Compound	System	Theory	O-F distance [Å]
gaseous OF	name: oxygen monofluoride	ωB97X-D3(BJ)	1.334